{"formula": "alpha-LiGaO2", "sg": "R-3m", "xc": "GGA-PBE", "static εr": 18.7, "measured": "LiGaO2 (Pna21): static permittivity = 8.5 (for longitudinal-wave transducer element)"}
{"formula": "TiSiO4", "sg": "I-4m2", "xc": "GGA-PBEsol", "static εr": 14.3, "measured": "Ti0.5Si0.5O2 (alloy): static permittivity = 23 (sol-gel film calcined at 600 C, 0.5 kHz to 13 MHz, approximate)"}
{"formula": "CsTe2Y", "sg": "R-3m", "xc": "LDA", "static εr": 13.4}
{"formula": "GaN2Y", "sg": "P-4m2", "xc": "GGA-PBEsol", "static εr": 13.4}
{"formula": "ordered Mg0.5Zn0.5Se", "sg": "P63mc", "xc": "GGA-PBEsol", "static εr": 8.8}
{"formula": "ordered Li2Se0.75S0.25", "sg": "Pm-3m", "xc": "GGA-PBEsol", "static εr": 7.7}
{"formula": "As2CSr", "sg": "R-3m", "xc": "GGA-PBEsol", "remark": "doubtful", "static εr": 18.5}
{"formula": "BGaPSb", "sg": "P3m1", "xc": "GGA-PBEsol", "remark": "doubtful", "static εr": 12.2}
{"formula": "Mg2Sb2Sr", "sg": "P-3m1", "case": "in the SrMg2Bi2 lattice", "xc": "GGA-PBEsol", "static εr": 17.2}
{"formula": "rocksalt calcium sulfide", "xc": "LDA", "static εr": 11.4, "measured": "static permittivity = 9.3"}
{"formula": "Al2CaSe4", "sg": "I-4", "xc": "GGA-PBEsol", "static εr": 11.2}
{"formula": "ordered YSc0.5In0.5N2", "sg": "R-3m", "xc": "GGA-PBEsol", "static εr": 52.1}